{"formula": "atomic H adsorbed on fluorinated wurtzite ZnO(0001), with 5.6 bridging F per nm²", "case": "0.92 adsorbates per nm²", "xc": "RPBE-D3//r2SCAN+rVV10", "remark": "not checked against measurements; a self-trapped state could be lower; the gap nearly closes, so it's sensitive to the cell and method; the slab has an unscreened polarization field; a bond of the surface opens", "adsorption energy E_ads (negative = exothermic) [eV]": -2.30, "E(adsorbate/surface) − E(surface) − ½E(H2) [eV]": -0.01}
{"formula": "AlMe3 adsorbed on a free monolayer of WS2", "case": "molecularly adsorbed at 0.72 per nm²", "xc": "HSE06-D3//r2SCAN+rVV10", "remark": "not checked against measurements; counts from the monomer, though the vapour can be largely dimers", "adsorption energy E_ads (negative = exothermic) [eV]": -0.80}
{"formula": "HCHO on Ir(211)", "xc": "RPBE//rev-vdW-DF2", "remark": "the same calculation in rev-vdW-DF2 missed its lab check", "E_ads (negative if bound) [eV]": -1.19, "reaction energy to form it from the gases CH4, H2O and H2 [eV]": 1.18}
{"formula": "Hf(NEtMe)4 adsorbed on amorphous Si3N4 with 4.3 NH2 and 4.3 NH per nm²", "case": "molecularly adsorbed at 0.43 per nm²", "xc": "HSE06-D3//r2SCAN+rVV10", "remark": "not checked against measurements; partly dissociated, with a bond stretched by over 18%; one small patch, and a learned potential made the glass; the surface is metastable, as it has a lower form; a bond of the surface opens", "adsorption energy E_ads (negative = exothermic) [eV]": -1.41}
{"formula": "Hf(NMe2)4 adsorbed on a free monolayer of MoS2", "case": "molecularly adsorbed at 0.72 per nm²", "xc": "RPA+rSE@PBEsol//r2SCAN+rVV10", "remark": "not checked against measurements; probably bound too strongly, as single excitations are large", "adsorption energy E_ads (negative = exothermic) [eV]": -0.93}
{"formula": "SiCl2 adsorbed on Mo(110) precovered with 14.3 Si per nm²", "case": "1.12 nm² cell", "xc": "RPBE//rev-vdW-DF2", "remark": "the same calculation in rev-vdW-DF2 missed its lab check on clean surfaces; the surface itself rearranges; the layer rearranges into a higher form than its reference, and a lower one may exist", "E_ads (negative if bound) [eV]": -0.98, "weakening of adsorption relative to the clean surface (positive if weaker) [eV]": 1.13}
{"formula": "AlBr3 adsorbed on Al3Sc(111) exposing both Al and Sc atoms", "xc": "RPBE//rev-vdW-DF2", "remark": "the same calculation in rev-vdW-DF2 missed its lab check", "E_ads (negative if bound) [eV]": -1.05, "formation energy, ΔE_form, using solid Al, HBr gas and H2 gas as references [eV]": -3.97}
{"formula": "(benzene)(1,3-cyclohexadiene)ruthenium adsorbed on α-cristobalite SiO2(101) with 4.9 single silanols per nm²", "case": "molecularly adsorbed at 0.61 per nm²", "xc": "rev-vdW-DF2//r2SCAN+rVV10", "remark": "the same calculation in r2SCAN+rVV10 missed its lab check", "adsorption energy E_ads (negative = exothermic) [eV]": -0.70}